Simulation summary

formula & case & method & remark & result \\
\hline
OH* adlayer on ε-TaN(10$\bar{1}$1) (N termination) & cell cross-section 1.12 nm^2 & rev-vdW-DF2 & not checked against measurements & E$_{f}$ per adsorbate at 0.9 nm⁻² (average, referenced to H$_{2}$O(g) and H$_{2}$(g)) -2.15 eV; E$_{f}$ per adsorbate at 3.6 nm⁻² (average, referenced to H$_{2}$O(g) and H$_{2}$(g)) -2.14 eV; E$_{f}$ per adsorbate at 5.4 nm⁻² (average, referenced to H$_{2}$O(g) and H$_{2}$(g)) -1.93 eV; E$_{f}$ per adsorbate at 7.1 nm⁻² (average, referenced to H$_{2}$O(g) and H$_{2}$(g)) -1.83 eV; E$_{f}$ per adsorbate at 8.9 nm⁻² (average, referenced to H$_{2}$O(g) and H$_{2}$(g)) -1.73 eV; E$_{f}$ per adsorbate at 10.7 nm⁻² (average, referenced to H$_{2}$O(g) and H$_{2}$(g)) -1.57 eV \\
cyclo[CH(SiCl)CHCHCHCH] adsorbed on Si-terminated ZrSi2(021) (axes c < a < b) & - & rev-vdW-DF2 & this method missed its lab check & formation energy w.r.t. HCl(g) + SiH$_{4}$(g) + CH$_{4}$(g) + H$_{2}$(g) 3.89 eV \\
hydrogen abstraction from H$_{2}$O$_{2}$* by acac*, yielding OOH* and Hacac*, on Ir(111) & Hacac: acetylacetone (enol), acac: acetylacetonate & optB88-vdW//rev-vdW-DF2 & not checked against measurements & Δ$_{r}$E for separately adsorbed species 0.05 eV \\
(2×2)-O/Ru(0001) (0.25 ML, hcp hollow) & Hf atom (bonded to 4 F, and to O of the surface) of intact adsorbed HfF4, surface coverage 0.99 nm⁻² & PBEsol ΔSCF on r2SCAN+rVV10 geometries & its lab check passed, but had no case like this; its calibration, in a metal, may not carry over; less sure for a transition metal in a compound & Fermi-referenced Hf 4f7/2 XPS binding energy calibrated to a single measured peak 16.17 eV \\
wurtzite-type Al$_{0.75}$Sc$_{0.25}$N with gallium substituted on 16.7% of the cation sites & (0001) film, -1% epitaxial strain, one Al$_{28}$Sc$_{12}$Ga$_{8}$N$_{48}$ SQS supercell & r²SCAN & not checked against measurements & open-circuit longitudinal sound velocity along the c axis 9.01 km s⁻¹ \\
a-SiBCN (8 at.% H, Si$_{28}$B$_{24}$N$_{54}$C$_{8}$H$_{10}$ supercell) & one H2 molecule, static structure, most stable location in one simulation box, center-to-nearest-atom distance in undisturbed glass: 3.01 Å, shortest contact: H···N 2.64 Å & r2SCAN+rVV10 & the glass is a bond-switching model; for the intact gas, which may also react with the glass & molecular Bader charge -0.01 e; guest molecule bond length 0.751 Å; maximum atomic displacement of the glass 0.03 Å; E$_{strain}$ (glass) 0.00 eV \\
[Sb(HO$_{2}$)$_{2}$(OH)$_{4}$]⁻ + H$_{2}$O$_{2}$ = [Sb(HO$_{2}$)$_{3}$(OH)$_{3}$]⁻ + H$_{2}$O (aqueous) & ligand, in any protonation state: peroxide & PBE0-D3(BJ)/SMD//B3LYP-D4 with no outer waters & not checked against measurements, and ωB97M-V/SMD's mean absolute error on binding constants is 8.1 log units & decimal logarithm of the equilibrium constant K at 25 °C -1.9 \\
a-InGaZnO (In:Ga:Zn = 1:1:2) & H atom (of a hydroxyl; nearest O at 0.970 and 2.63 Å; its O has Zn at 2.01 Å (which has 4 O), Zn at 2.08 Å (5 O), In at 2.36 Å (6 O)) at interstitial H (charge +1; as a hydroxyl; nearest metals Zn at 2.4 Å, Zn at 2.6 Å, Zn at 2.9 Å, In at 2.9 Å and In at 3.4 Å) & HSE06 on r2SCAN geometries & such values missed their lab check, which had only other elements; a learned potential made the glass & ²H quadrupolar coupling constant (C_Q) 0.294 MHz; EFG asymmetry parameter η 0.02 \\
an isolated pair of neutral P and Au atoms & lowest electronic state found, relative to the separate atoms & scalar-relativistic ωB97M-V & not checked against measurements & potential energy of interaction with the atoms 0.25 Å apart 10947.9 eV; potential energy of interaction with the atoms 0.3 Å apart 7008.0 eV; potential energy of interaction with the atoms 0.35 Å apart 4712.9 eV; potential energy of interaction with the atoms 0.4 Å apart 3277.6 eV; potential energy of interaction with the atoms 0.45 Å apart 2325.2 eV; potential energy of interaction with the atoms 0.5 Å apart 1681.4 eV \\
a-InGaZnO (In:Ga:Zn = 5:1:3) & O atom (bonded to 2 In and 2 Zn; 3.14 Å from the defect) at an O vacancy (charge +2; the missing O was bonded to 3 In and 1 Zn; nearest metals In at 2.3 Å, In at 2.7 Å, Zn at 2.7 Å, In at 2.8 Å and In at 3.4 Å) & HSE06 on r2SCAN geometries & such values missed their lab check; a learned potential made the glass; includes a lasting rearrangement of the glass & NQCC C_Q for ¹⁷O 3.29 MHz \\
La on Mo's site in free-standing monolayer 2H-MoS2 & - & rev-vdW-DF2 & such values missed their lab check & ε(-1/-2) − E$_{v}$ 1.79 eV; E$_{c}$ − ε(-1/-2) -0.06 eV; vacuum-referenced (-1/-2) charge transition level -4.37 eV \\
gas-phase reaction SiH2I2 → SiHI + HI & - & RPBE//PBE0-D3(BJ) & the same calculation in ωB97M-V missed its lab check on main-group barriers; the saddle lies below the separated products & activation enthalpy at 298 K (one step) 219.6 kJ/mol \\